α-cristobalite SiO2(101) at a single-silanol coverage of 4.9 groups/nm², etch step (*O)3SiF + H2S(g) → (*O)2SiF(SH) + *OH (H2S breaking the Si-O back bond), 1.63 nm² surface cell
functional: RPBE//r2SCAN+rVV10
remark: r2SCAN+rVV10 missed its lab check on barriers
activation energy from the adsorbed state: 1.97 eV
E(TS) − E(separated reactants): 1.79 eV
Ea (reverse): 0.12 eV

otherwise H-passivated Si(001)-2×1 surface, reaction Si2H6(g) → SiH3* + SiH3* (dissociative adsorption) at neighbouring atoms of two dimers in one row (bare Si and bare Si), 2.36 nm² surface cell
functional: r2SCAN+rVV10
remark: this method missed its lab check on barriers
activation energy from the adsorbed state: 0.29 eV
apparent activation energy (TS relative to the separated reactants): -0.09 eV
energy barrier of the reverse step: 2.65 eV
overall energy barrier (largest rise from any state to a later one): 0.29 eV